Simulation summary

initially clean asymmetric-dimer Ge(100)-p(2×2) with F added to a coverage of 1.6 × 10¹⁴ atoms/cm², recoil ejection of GeF from the surface, kick along the outward normal to the group GeF as a whole, which has 3 Ge-Ge bonds to the surface and whose Ge lies 1.68 Å below the highest atom, 1.28 nm² cell at 0 K, one trajectory after a recoil of 5.713 eV | r²SCAN molecular dynamics | kinetic energy of the GeF along the normal (at 176.94 fs): 0.58 eV | kinetic energy of the GeF along the normal (at 225.97 fs): 0.40 eV